First-principles data

1. monoclinic IrO₅Sb₂ in C2/c: r2SCAN+rVV10 calculated E_gap 0.00 eV
2. rhombohedral LuMgN₅SrZr₂ in R3m: r2SCAN calculated E_gap 0.90 eV
3. trigonal manganese orthotitanate (Mn₂TiO₄) in P3̄m1: r2SCAN+U calculated E_gap 2.70 eV
4. hexagonal Fe₃GaIn₂O₉ in P6₃/mcm: r2SCAN+U calculated E_gap 2.01 eV
5. orthorhombic GeO₁₆Sn₇ in Immm: r2SCAN calculated E_gap 1.75 eV
6. Sr4Y4Mn2Fe3Zr3O24 in Cc: r2SCAN calculated E_gap 0.49 eV
7. monoclinic Ni₂O₅ZnZr in Pc: r2SCAN+U calculated E_gap 3.08 eV
8. rhombohedral tetraphosphorus trisulfide (P₄S₃) in R3m: HSE06 calculated E_gap 3.20 eV
9. monoclinic AuGeNbO₅ in P2₁: r2SCAN calculated E_gap 0.35 eV
10. Cr2Se2S in Pbcn: HSE06 calculated E_gap 0.88 eV
11. PdRuMoO6 in C2/c: r2SCAN calculated E_gap 0.23 eV
12. Sr3AlWN5 in P1: r2SCAN calculated E_gap 2.47 eV
13. trigonal CrRu₆V₃Zn₂ in P3̄m1: r2SCAN calculated E_gap 0.00 eV
14. tetragonal Mn₂NaP₂Rb in P4/nmm: HSE06 calculated E_gap 1.78 eV
15. triclinic P₄S₁₃V₂ in P1̄: HSE06 calculated E_gap 2.37 eV
16. cubic F₆RaTi in F4̄3m: PBEsol calculated E_gap 5.08 eV
17. CuZr2MoN4 in C2: r2SCAN calculated E_gap 0.00 eV
18. triclinic AgF₁₂Hg₂O₂Si₂Tl in P1: HSE06 calculated E_gap 1.64 eV
19. GeTa2Te6 in C2/m: r2SCAN+rVV10 calculated E_gap 0.00 eV
20. Sc3O4 in P21/c: r2SCAN calculated E_gap 0.19 eV
21. tetragonal Bi₃Ni₃Ti₂ in P4/m: r2SCAN+rVV10 calculated E_gap 0.00 eV
22. Cs2K2Tc2O3(PO4)2 in R-3m: HSE06 calculated E_gap 2.88 eV
23. orthorhombic Cu₂OsTeTi₈ in Pmmm: HSE06+D3 calculated E_gap 0.00 eV
24. triclinic F₁₂H₂LiNaTi₂ in P1: r2SCAN0 calculated E_gap 7.97 eV
25. Gd2Zn2O5 in C2/m: r2SCAN calculated E_gap 2.44 eV
26. triclinic NaO₆ReSi in P1̄: r2SCAN calculated E_gap 4.57 eV
27. Mg3Au2Al5 in C2/m: r2SCAN calculated E_gap 0.00 eV
28. monoclinic MnO₅V₄ in C2/m: HSE06 calculated E_gap 2.66 eV
29. Ga3ZrO6 in Pnnm: r2SCAN calculated E_gap 2.18 eV
30. monoclinic CO₅SbTi in C2/m: r2SCAN+U+rVV10 calculated E_gap 2.10 eV
31. tetragonal BaO₃V in I4/mmm: r2SCANh calculated E_gap 0.47 eV
32. triclinic AlIn₃O₆ in P1̄, without spin polarization: r2SCAN+U calculated E_gap 1.40 eV